Computed values

According to the study of doping limits (r²SCAN, against HSE06's band edges), double perovskite Ca2LuNbO6 has an E_CBM − E_pin for n-type doping of 0.73 eV.
At the DFT (r2SCAN) level, the (10-10) surface of wurtzite ZnO (space group P63mc) shows a H2O adsorption energy (r2SCAN) of -1.12 eV.
At the the study of a defect (r²SCAN+rVV10, against HSE06's band edges) level, interstitial H in Sb2AsS2 (space group C2/m) shows a defect formation energy at mid-gap under the most favorable growth conditions of 1.26 eV.
At the r²SCAN+rVV10 level, BiTe2 (space group C2/m) shows an energy barrier for interlayer sliding of 1.64 meV/Å^2 and an energy barrier for interlayer sliding at the more resistant gap if two exist of 1.64 meV/Å^2.
According to r²SCAN+rVV10, a neutral vacancy on the Se sublattice (V_Se) in Cu2Al2TeSe3 (space group C2) has a ΔM_tot per vacancy of 0.00 Bohr magnetons.
At the DFT (r2SCAN) level, Mn3Os13 (space group Amm2) shows a shear modulus of 208 GPa and a modulus of elasticity of 514 GPa.
At the DFT (r2SCAN) level, Ti4SiC2 (space group Cmcm) shows an elongation of the equilibrium crystal habit of 1.1, an equilibrium morphology flatness of 1.02, a fraction of the Wulff shape covered by the predominant {hkl} family of 52 %, a weighted surface energy of the Wulff shape of 2.17 J/m^2, a formation energy E_f of 5 nm NPs of -0.646 eV atom⁻¹ and a sphericity Ψ of the equilibrium particle shape of 0.89.
According to DFT (r2SCAN), S at an interstitial site (S_i) in Hf3GaC (space group Cmcm) (remark: with one C atom pushed out of its site, with the framework broken) has a single-atom sulfur binding energy in the host of 0.17 eV.
At the DFT (r2SCAN) level, L12 YPd3(111) surface shows a DFT-r2SCAN adsorption energy of atomic oxygen of -0.01 eV, a CO adsorption energy (r2SCAN) of -2.11 eV and a difference in adsorption energy (O minus CO) at the r2SCAN level of 2.107 eV.
At the the study of a defect (r²SCAN, against HSE06's band edges, with one trapped carrier's self-interaction removed) level, a N atom occupying an O lattice site (N_O) in LaCuW2O8 (space group P-1) shows a defect formation energy at mid-gap under the most favorable growth conditions of 2.49 eV.
According to r²SCAN+rVV10, against HSE06's band edges, a P atom occupying a S lattice site (P_S) in Cd4SeS3 (space group Pmn21) has a defect acceptor level above the valence band edge of 0.82 eV and a trap depth of the deepest defect level, relative to the nearest band edge of 0.82 eV.
At the DFT (r2SCAN) level, AgCuHgGeTe4 (space group I-4) shows a ρ of 6.52 g cm⁻³, a decomposition energy (negative if stable) of 2 meV per atom, an E_coh per atom of 2.66 eV atom⁻¹ and a DOS at the Fermi level of 0.03 per eV per atom.
According to r²SCANh, Cu16InAl15Se16S16 (space group C2) has a formation enthalpy of -0.89 eV atom⁻¹.
At the hybrid DFT (HSE06) level, Ga27Sb26N (space group P1) shows a net spin moment of 0.00 μB/atom.
At the DFT (r2SCAN) level, Ti3Ge2(201) surface (space group P4/mbm) shows a surface energy per unit area of 1.80 J/m^2.
According to r²SCANh, Bi3GaO6 (space group Cmc21) has a calculated smallest direct band-gap energy Eg,dir of 3.97 eV, a calculated Eg (with SOC) of 3.08 eV, a ρ of 8.52 g cm⁻³ and a decomposition energy (negative if stable) of 69 meV per atom.